Simulation summary

| Formula | Case | Method | Remark | Result |
|---|---|---|---|---|
| 6-atom Au cluster on CH3-terminated Si(111), with one CH3 per top-layer Si atom | unreacted with the surface | HSE06+D3(BJ)//r2SCAN+rVV10 | the same calculation in r2SCAN+rVV10 missed its lab check | energy of the heaped or upright form less the flat-lying form 0.26 eV |
| amorphous In-Ga-Zn oxide (In:Ga:Zn = 2:1:1) | O atom (bonded to 2 Ga and 2 Zn at 1.89 to 2.06 Å), defect-free, quenched sample 3 | LAK on r2SCAN geometries | such values missed their lab check; a learned potential made the glass; the sign means little, as η is near 1 | quadrupole coupling C_Q of ¹⁷O -1.95 MHz |